Calculations on the (211) surface of CuInSnS4 in Imma with r2SCAN meta-GGA yield a surface formation energy of 0.50 J m⁻².